DFT results

DFT-r2SCAN predicts that ScFe4Ga8 [I4/mmm] has a formation energy of -0.22 eV per atom.
DFT-r2SCAN gives Ta2Si [Pnma, No. 62] an ε″ (interband, 3 eV) of 17 and an ε″ (interband, 5 eV) of 13.
DFT-r2SCAN gives ScMg2Ag [Cmcm, No. 63] (remark: metallic, and in good metals electrons carry most of the heat) a bulk modulus divided by modulus of rigidity of 2.43, a vl of 4.81 km s⁻¹, a vt of 2.48 km s⁻¹, an average sound velocity of 2.78 km s⁻¹, a Debye temperature (ΘD) of 299 K and a minimum lattice thermal conductivity κ_min of 0.71 W/(m·K).
r2SCAN+rVV10 gives RbNpS2 [R-3m, No. 166] a mean net atomic charge of Rb from Bader analysis of 0.79 e, a mean net atomic charge of Np from Bader analysis of 1.88 e and a mean net atomic charge of S from Bader analysis of -1.34 e.
DFT-r2SCAN gives LaYPtAg [F-43m, No. 216] a calculated E_gap of 0.00 eV.
DFT-r2SCAN gives ScZr4S8 [R-3m, No. 166] a V/N of 21.4 A^3/atom.
r2SCAN+rVV10 predicts that BiInS2 [P3m1, No. 156] (remark: elastically unstable) has a mass density of 6.52 g/cc.
DFT-r2SCAN gives Y4In2CN [P-3m1, No. 164] an average Bader volume of Y of 16.1 Å³, an average Bader volume of In of 37.6 Å³, an average Bader volume of C of 19.8 Å³ and an average Bader volume of N of 17.2 Å³.
DFT-r2SCAN predicts that Zr2NiGa2 [C2/m] has a 4d orbital population per Zr atom (occupied states) of 3.0, an occupied Zr 4d band center relative to the Fermi level of -1.79 eV, a 3d orbital population per Ni atom (occupied states) of 8.8, an occupied Ni 3d band center relative to the Fermi level of -2.07 eV, a 4s orbital population per Ga atom (occupied states) of 1.1 and an occupied Ga 4s band center relative to the Fermi level of -6.74 eV.
DFT-r2SCAN gives spinel HgAl2S4 an average Bader volume of Hg of 23.8 Å³, an average Bader volume of Al of 4.8 Å³ and an average Bader volume of S of 26.0 Å³.
DFT-r2SCAN predicts that MoMnRhSi [F-43m, No. 216] has a mean net atomic charge of Mo from Bader analysis of 0.21 e, a mean net atomic charge of Mn from Bader analysis of 0.60 e, a mean net atomic charge of Rh from Bader analysis of -0.88 e and a mean net atomic charge of Si from Bader analysis of 0.07 e.
DFT-r2SCAN predicts that Ba3LaAl8 [R3m, No. 160] has an ε″ (interband, 3 eV) of 13 and an ε″ (interband, 5 eV) of 5.2.
DFT-r2SCAN predicts that ScTiRh [P4/nmm] has a saturation magnetisation μ_0M_s of 0.15 T and a P(EF) of 26 %.
DFT-r2SCAN predicts that Sc5Cu2 [C2/c, No. 15] has an ε″ (interband, 3 eV) of 10 and an ε″ (interband, 5 eV) of 5.5.
r2SCAN+rVV10 shifted to the HSE06 gap predicts that K4As2Se5 [P21/c, No. 14] has a long-wavelength refractive index of 2.27, a high-frequency dielectric constant ε∞ of 5.17, a refractive index at a wavelength of 589 nm of 3.01, an optical birefringence (λ → ∞) of 0.100, a refractive-index anisotropy at 589 nm of 1.106 and a direct absorption onset at α = 1 μm⁻¹ of 2.08 eV.
r2SCAN+rVV10 gives RbAgYCl6 [C2, No. 5] a V/N of 31.2 A^3/atom.
DFT-HSE06 gives Cr2Te4O11 [P21/c] a calculated E_gap of 3.70 eV.
r2SCAN+U+rVV10 predicts that HgMnI3 [P-1] has a formation energy of -0.56 eV per atom.
r2SCAN+rVV10 predicts that C21H21ClO3Sn [R3, No. 146] has a mean net atomic charge of Sn from Bader analysis of 1.71 e, a mean net atomic charge of H from Bader analysis of 0.06 e, a mean net atomic charge of C from Bader analysis of 0.05 e, a mean net atomic charge of O from Bader analysis of -1.16 e and a mean net atomic charge of Cl from Bader analysis of -0.63 e.
DFT-r2SCAN predicts that Li8PuO6 [R-3] has a calculated smallest direct gap of 1.25 eV and a calculated Eg^SOC of 1.19 eV.
DFT-r2SCAN predicts that Ta2Ir2AlSb [I-42d] has a conduction-band density-of-states effective mass of 0.46 m0, a 300 K effective density of conduction-band states NC of 7.8e+18 per cm³, a gap to the next-higher conduction band of 0.00 eV, a hole effective mass of 0.67 m0, a hole density-of-states effective mass of 1.1 m0 and an effective density of states in the valence band at room temperature of 3.1e+19 per cm³.
DFT-r2SCAN gives HfZrRh4Zn2 [P4/mmm, No. 123] an EFG tensor eigenvalue Vzz for Zr of 0.28 ×10²¹ V/m², a η of the EFG at Zr of 0.00, a magnitude of CQ(Zr) of 1.18 MHz, a highest Zr NQR frequency of 0.355 MHz, an EFG tensor eigenvalue Vzz for Rh of 0.41 ×10²¹ V/m² and a η of the EFG at Rh of 0.55.
r2SCAN+rVV10 predicts that Tl6Se2S [C2/m] has a c-axis electron effective mass of 0.17 m0, a b-axis electron effective mass of 0.40 m0 and an electron effective mass perpendicular to the bc plane of 0.73 m0.
DFT-r2SCAN predicts that RbAg2AsO4 [I-42m, No. 121] has a nearest-neighbour As–O distance of 1.70 Å, a nearest-neighbour Ag–O distance of 2.36 Å and a nearest-neighbour Rb–O distance of 2.94 Å.
DFT-r2SCAN gives Cu2SF [R-3m] a CIELAB lightness L* of 49, a CIELAB a* of -25, a CIELAB b* of 0.00 and a C* (CIELAB color) of 25.
DFT-r2SCAN predicts that ScHfZrCu [P4mm, No. 99] has an interstitial electron count per f.u. of 0.18.
DFT-r2SCAN predicts that IrCu2Al4 [Cmmm, No. 65] has a bare plasma frequency ωpl of 5.07 eV, a root-mean-square Fermi velocity of 7.75 ×10⁵ m/s, a product of resistivity and mean free path of 16.2 ×10⁻¹⁶ Ω m², a ħω_p,min of 4.67 eV, a highest plasma frequency ωp in any direction of 5.50 eV and a figure of merit ρλ along the optimal transport axis of 13.3 ×10⁻¹⁶ Ω m².
DFT-HSE06 gives FrPdTe [C2/m, No. 12] a calculated Eg^SOC of 0.00 eV.
r2SCAN+rVV10 predicts that Ba4SnS5 [I4, No. 79] has an average Bader volume of Ba of 27.4 Å³, an average Bader volume of Sn of 27.5 Å³ and an average Bader volume of S of 35.1 Å³.
DFT-r2SCAN gives Sc2HfIr [Cmcm] an elastic constant C44 of 11.5 GPa, an elastic constant C55 of 51.8 GPa and an elastic constant C66 of 59.5 GPa.
r2SCAN+U+rVV10 predicts that Na3In3CrBr8 [C2/m, No. 12] has a hull distance of 58 meV per atom and a mass density of 3.93 g/cc.
DFT-r2SCAN predicts that La5N4F [Immm, No. 71] has a 5d orbital population per La atom (occupied states) of 1.5, an occupied La 5d band center relative to the Fermi level of -2.62 eV, a 4f orbital population per La atom (occupied states) of 0.2, an occupied La 4f band center relative to the Fermi level of -2.49 eV, a 2p orbital population per N atom (occupied states) of 3.9 and an occupied N 2p band center relative to the Fermi level of -2.83 eV.